| compound | system | theory | remark | dissociation energy at 0 K [eV] |
|---|---|---|---|---|
| the gas-phase dissociation AlMeCl2⁻ → AlCl2⁻ + CH3 | - | ωB97M-V//ωB97X-D3(BJ) | not checked against measurements | 1.92 |
| gas-phase dissociation ZnMe2(PH3)⁺ → ZnMe(PH3) + CH3⁺ | - | ωB97M-V//ωB97X-D3(BJ) | not checked against measurements | 4.89 |
| dissociation of gaseous TaO2I⁺ into TaOI and O⁺ | - | ωB97M-V//ωB97X-D3(BJ) | not checked against measurements; a ground state's spin is unsure | 10.91 |
| the gas-phase dissociation RuMeCl3⁺ → RuCl3 + CH3⁺ | - | ωB97M-V//ωB97X-D3(BJ) | not checked against measurements | 2.55 |
| gas-phase dissociation Mn(O2CH)2⁺ → Mn(O2CH) + O2CH⁺ (rearranged) | - | ωB97M-V//ωB97X-D3(BJ) | not checked against measurements | 3.56 |
| the gas-phase dissociation Ru(EtCp)2⁺ → Ru(EtCp) + EtCp⁺ | - | ωB97M-V//ωB97X-D3(BJ) | not checked against measurements; a ground state's spin is unsure | 6.96 |
| gas-phase dissociation Mo(EtCp)2H2⁺ → Mo(EtCp)H2 + EtCp⁺ | - | ωB97M-V//ωB97X-D3(BJ) | not checked against measurements; a ground state's spin is unsure | 6.88 |
| gas-phase dissociation AsCl2(OtBu)⁻ → AsCl2 + OtBu⁻ | - | ωB97M-V//ωB97X-D3(BJ) | not checked against measurements | 2.80 |
| bond cleavage in gaseous VI3⁻ yielding VI2⁻ and a neutral I atom | - | ωB97M-V//ωB97X-D3(BJ) | not checked against measurements; unsure, as CCSD(T) disagrees | 3.37 |
| gas-phase dissociation Zr(NMe2)2(OH)⁺ → Zr(NMe2)2⁺ + OH | - | ωB97M-V//ωB97X-D3(BJ) | not checked against measurements | 5.59 |
| dissociation of gaseous PtCl(CO)2⁺ into Pt(CO)2 and Cl⁺ | - | ωB97M-V//ωB97X-D3(BJ) | not checked against measurements | 6.70 |
| the gas-phase dissociation ZrClI⁻ → ZrCl⁻ + I | - | ωB97M-V//ωB97X-D3(BJ) | not checked against measurements; a ground state's spin is unsure | 4.34 |
| dissociation of gaseous GaH(NH2)2⁺ into Ga(NH2)2 and H⁺ | - | ωB97M-V//ωB97X-D3(BJ) | not checked against measurements | 8.09 |
| gas-phase dissociation Si(vinyl)3⁻ → Si(vinyl)2 + C2H3⁻ | - | ωB97M-V//ωB97X-D3(BJ) | not checked against measurements | 3.50 |
| gas-phase dissociation WCp(CO)2⁻ → W(CO)2⁻ + Cp | - | ωB97M-V//ωB97X-D3(BJ) | not checked against measurements; a ground state's spin is unsure; spin-contaminated | 4.96 |
| the gas-phase dissociation SnCl2(NMe3)⁻ (in loosely held pieces) → SnCl(NMe3) + Cl⁻ | - | ωB97M-V//ωB97X-D3(BJ) | not checked against measurements | 1.27 |
| gas-phase dissociation Ru(allyl)(cod)⁻ → Ru(cod)⁻ + allyl | cod: 1,5-cyclooctadiene | ωB97M-V//ωB97X-D3(BJ) | not checked against measurements | 3.92 |
| gas-phase fragmentation of the C2F5⁻ anion to F⁻ and neutral C2F4 | parent molecule: pentafluoroethyl radical | ωB97M-V//ωB97X-D3(BJ) | not checked against measurements | 1.71 |
| gas-phase dissociation CHF2CN⁻ (much stretched) → CF2CN + H⁻ | parent molecule: difluoroacetonitrile | ωB97M-V//ωB97X-D3(BJ) | not checked against measurements; the ion is at best metastable; a dipole-bound anion wouldn't show in this basis | 3.12 |
| gas-phase dissociation Me2SO2⁻ (in loosely held pieces) → CH3SO2CH2⁻ + H | parent molecule: dimethyl sulfone | ωB97M-V//ωB97X-D3(BJ) | not checked against measurements; the ion is at best metastable; a dipole-bound anion wouldn't show in this basis | 1.89 |
| gas-phase dissociation ZnCl(hfac)⁺ → ZnCl⁺ + hfac | hfac: hexafluoroacetylacetonato | ωB97M-V//ωB97X-D3(BJ) | not checked against measurements | 3.12 |
| gas-phase dissociation LaCl3(SMe2)⁺ → LaCl3 + Me2S⁺ | - | ωB97M-V//ωB97X-D3(BJ) | not checked against measurements | 0.73 |
| gas-phase dissociation SnCl3(NHtBu)⁺ → SnCl3⁺ + NHtBu | - | ωB97M-V//ωB97X-D3(BJ) | not checked against measurements; the ion is at best metastable | 2.94 |
| the gas-phase dissociation SiMe2(OiPr)⁺ → SiMe(OiPr)⁺ + CH3 | - | ωB97M-V//ωB97X-D3(BJ) | not checked against measurements | 4.14 |